First-principles data

Crystal & Space group & Case & Theory & G-modulus [GPa] & Elastic modulus [GPa] & experiment \\
\hline
NaCl-type lanthanum antimonide & - & - & r2SCAN meta-GGA & 33 & 83 & - \\
Ti2Cu & I4/mmm & - & r2SCAN meta-GGA & 60 & 158 & - \\
BaBeO2 & I4/mcm & - & r2SCAN+rVV10 & 36 & 92 & - \\
RbBS3 & P2_1/c & - & r2SCAN meta-GGA & 11 & 27 & - \\
NiAs-type scandium monotelluride & - & - & r2SCAN meta-GGA & 37 & 94 & - \\
Zr2Tl3Ge2Te2 & I4/mmm & - & r2SCAN meta-GGA & 21 & 55 & - \\
Y3Ta2N6 & I4/mmm & - & r2SCAN meta-GGA & 90 & 233 & - \\
cadmium sulphate & Cmcm & - & r2SCAN meta-GGA & 30 & 82 & - \\
Be2BO2N & P3m1 & - & DFT (PBE) & 204 & 483 & - \\
AuBe5 & F-43m & - & r2SCAN meta-GGA & 131 & 302 & - \\
CoAlO3 & P2_1/c & - & r2SCAN+U & 168 & 415 & - \\
GdCu2Ge2 & I4/mmm & - & r2SCAN meta-GGA & 61 & 155 & - \\
RbK2Au3Bi2 & R-3m & - & r2SCAN+rVV10 & 12.2 & 31.3 & - \\
ErAl3O6 & C2/c & - & DFT (PBE) & 81 & 205 & - \\
KTaWN4 & I-4 & - & r2SCAN+rVV10 & 11 & 30 & - \\
ThCuSn & P63/mmc & - & r2SCAN meta-GGA & 44 & 114 & - \\
Na5LiSb2 & P4/nmm & - & r2SCAN+rVV10 & 16 & 39 & - \\
Ni2Si & P-62m & - & DFT (PBE) & 68.4 & 184 & Ni2Si (Pnma): Young's modulus 160.88 GPa \\
La3Co2Sn7 & Cmmm & - & DFT (PBE) & 36.9 & 95 & - \\
WReB2 & Amm2 & - & r2SCAN meta-GGA & 156 & 410 & - \\
Cr3N2 & I4/mmm & - & DFT (PBE) & 152 & 369 & - \\
yttrium metaborate & P2_1 & - & r2SCAN meta-GGA & 91 & 228 & - \\
Ca2Pd2Ge & Fdd2 & - & r2SCAN meta-GGA & 26 & 69 & - \\
Hg2Br3Cl & Pmc2_1 & - & r2SCAN+rVV10 & 6 & 15 & - \\
Li2PdGa & F-43m & - & r2SCAN meta-GGA & 30 & 80 & - \\
Mo2IrB2 & Pnnm & ISPIN = 1 & r2SCAN meta-GGA & 154 & 400 & - \\
Cd3P2 & Pn-3m & - & r2SCAN+rVV10 & 26 & 68 & Cd3P2 (P42/nmc): Young's modulus 81 GPa (polycrystal, ultrasonic wave velocities) \\
HfTiMo & Cmcm & - & DFT (PBE) & 42 & 115 & - \\
SiC2F5 & P-1 & - & r2SCAN+rVV10 & 21 & 51 & - \\
Ni8Ga & I4/mmm & - & DFT (PBE) & 84 & 220 & - \\
GdSb & Fm-3m & - & r2SCAN meta-GGA & 38 & 95 & - \\
zirconium digermanide & Cmcm & - & DFT (PBE) & 72.4 & 178 & - \\